[r2SCAN] a-InGaZnO4, O atom (neighbours Zn at 1.96 Å (which has 4 O), Zn at 1.97 Å (4 O), In at 2.06 Å (4 O); 2.31 Å from the defect) at interstitial H (charge -1; as H on metal; nearest metals In at 1.8 Å, Zn at 2.0 Å, In at 2.2 Å, In at 2.7 Å and Zn at 2.8 Å) (remark: not checked against measurements; a learned potential made the glass; usually not the lowest form at this charge; without the cell's charged background, about 0.2 eV higher per unit of positive charge; with the core hole its sign may differ): initial-state O 1s core-level binding energy shift relative to the O average in the defect-free film = -0.49 eV, initial-state ΔBE(O 1s) vs. the same atom without the defect = -0.90 eV
[r2SCAN] a-InGaO (In:Ga = 3:1), O atom (bonded to 3 In; to 4 In without the defect; 3.02 Å from the defect) at an O vacancy (charge +2; the missing O was bonded to 4 In; nearest metals In at 2.3 Å, In at 2.3 Å, In at 2.5 Å, In at 3.0 Å and In at 3.2 Å) (remark: not checked against measurements; a learned potential made the glass; includes a lasting rearrangement of the glass; without the cell's charged background, about 0.2 eV higher per unit of positive charge; with the core hole its sign may differ): initial-state O 1s core-level binding energy shift relative to the O average in the defect-free film = 0.00 eV, initial-state ΔBE(O 1s) vs. the same atom without the defect = -0.60 eV
[r2SCAN] non-crystalline In–Ga–Zn oxide with [In]:[Ga]:[Zn] = 4:2:3, O atom (bonded to 4 Zn; 3.75 Å from the defect) at an O vacancy holding one H (charge +1; as H on metal; the missing O was bonded to 1 In, 1 Ga and 1 Zn; nearest metals Ga at 2.0 Å, Zn at 2.0 Å, In at 2.2 Å, In at 3.2 Å and In at 3.3 Å) (remark: not checked against measurements; a learned potential made the glass; includes a lasting rearrangement of the glass; without the cell's charged background, about 0.2 eV higher per unit of positive charge; with the core hole its sign may differ): initial-state O 1s core-level binding energy shift relative to the O average in the defect-free film = -0.36 eV, initial-state ΔBE(O 1s) vs. the same atom without the defect = 0.01 eV